## LiAg2Ge [Fm-3m]
DFT (r2SCAN) results
electrical resistivity at 300 K: 13.0 micro-ohm cm

## Ca3ZnON2 [P4/mmm], at 600 K
DFT (r2SCAN) results
cubic-to-harmonic force ratio in percent at classical thermal displacements: 25
percentage contribution of four-phonon processes to the scattering of heat-carrying phonons: 15
percentage of lattice thermal conductivity from wave-like tunnelling: 8

## zircon-type NdVO4, p-type carriers
r2SCAN + SOC results
Seebeck coefficient α for a doping density of 1e+18/cm³ at 900 K: 887 μV/K
Seebeck coefficient α for a doping density of 1e+19/cm³ at 900 K: 688 μV/K
Seebeck coefficient α for a doping density of 1e+20/cm³ at 900 K: 490 μV/K
Seebeck coefficient α for a doping density of 1e+21/cm³ at 900 K: 292 μV/K

## Sr2Al6O11 [Pnnm]
DFT (r2SCAN) results
mean on-site interatomic force constant (IFC) for Sr: 98 N/m
mean on-site interatomic force constant (IFC) for Al: 427 N/m
mean on-site interatomic force constant (IFC) for O: 279 N/m